Ca2P2Se6 (R-3, No. 148)
functional: HSE06+D3
remark: with a line 94% as strong at 464 cm⁻¹
ν (strongest IR line, HSE06): 197 cm⁻¹

ordered Ta0.5Nb0.5O2 (I41md, No. 109)
functional: DFT-HSE06
calculated smallest valence-to-conduction band separation at the same k-point: 1.25 eV
calculated band gap including spin-orbit coupling: 0.80 eV
theoretical density: 7.96 g/cm^3
energy relative to competing phases: 99 meV/atom

Mg4In3 (Immm, No. 71)
functional: DFT-r2SCAN
rigidity modulus: 19 GPa
modulus of elasticity in tension: 50 GPa

Mo2BC (Cmcm, No. 63)
functional: DFT-r2SCAN
rigidity modulus: 196 GPa
modulus of elasticity in tension: 493 GPa
observed: Young's modulus 460 GPa (orthorhombic)

Rh2FeAl (Fm-3m, No. 225)
functional: DFT-r2SCAN
total magnetic moment per atom: 1.13 μB/atom

CaMgTl (P-62m, No. 189)
functional: DFT-r2SCAN
heat of formation: -0.39 eV atom⁻¹

cubic antiperovskite Ca3BiN
functional: DFT-r2SCAN
rigidity modulus: 52 GPa
modulus of elasticity in tension: 120 GPa

YRhGa3Ge (I4/mmm, No. 139), (105) surface plane
functional: DFT-r2SCAN
remark: perhaps lowered by a distortion
surface energy σ: 0.76 J m-2

PdTe5 (P2/m, No. 10), (110) surface plane
functional: DFT-r2SCAN
vacuum work function: 4.85 eV

LaY2Ge4 (Immm, No. 71)
functional: phonons alone in PBEsol, at 300 K
electron λ_mfp(300 K): 7.2 nm

La3SbSe2 (Immm, No. 71)
functional: r2SCAN, from the optical spectrum
Drude plasma energy ħω_p: 4.34 eV

ZnAl2GeN4 (Pmn21, No. 31)
functional: r2SCAN+rVV10
theoretical density: 4.76 g/cm^3
energy relative to competing phases: -3 meV/atom
E_coh: 5.09 eV atom⁻¹